Simulation summary

C6H15BrN3NaO3 (P31c) by r2SCAN+rVV10 and r2SCAN → vibrational frequency with the highest IR intensity 3458 1/cm, integrated IR intensity (strongest peak) 3545 km/mol, summed IR intensity ΣI_IR 8265 km/mol, ωLO,max 3524 1/cm
Ba3Ga2Ge4O14 (P321) by r2SCAN → vibrational frequency with the highest IR intensity 685 1/cm, integrated IR intensity (strongest peak) 2404 km/mol, summed IR intensity ΣI_IR 14389 km/mol, ωLO,max 830 1/cm
hexagonal SiP2O7 (P63/m, No. 176) by r2SCAN → vibrational frequency with the highest IR intensity 1144 1/cm, integrated IR intensity (strongest peak) 3458 km/mol, summed IR intensity ΣI_IR 9858 km/mol, ωLO,max 1291 1/cm
FeVSbO6 (P42nm) by r2SCAN+U and HSE06 → vibrational frequency with the highest IR intensity 393 1/cm, integrated IR intensity (strongest peak) 3542 km/mol, summed IR intensity ΣI_IR 12513 km/mol, ωLO,max 802 1/cm
1T-HfS2 (P-3m1) by r2SCAN+rVV10 and r2SCAN → vibrational frequency with the highest IR intensity 158 1/cm, integrated IR intensity (strongest peak) 1749 km/mol, summed IR intensity ΣI_IR 1826 km/mol, ωLO,max 329 1/cm
NaLiSe (Pnma) by r2SCAN → vibrational frequency with the highest IR intensity 325 1/cm, integrated IR intensity (strongest peak) 127 km/mol, summed IR intensity ΣI_IR 682 km/mol, ωLO,max 381 1/cm
tetragonal NbEuNaKO5 (P4/nmm, No. 129) by r2SCAN and HSE06 → vibrational frequency with the highest IR intensity 348 1/cm, integrated IR intensity (strongest peak) 1740 km/mol, summed IR intensity ΣI_IR 6056 km/mol, ωLO,max 849 1/cm
ilmenite-type SnMnO3 by r2SCAN+U and HSE06 → vibrational frequency with the highest IR intensity 442 1/cm, integrated IR intensity (strongest peak) 1023 km/mol, summed IR intensity ΣI_IR 3307 km/mol, ωLO,max 648 1/cm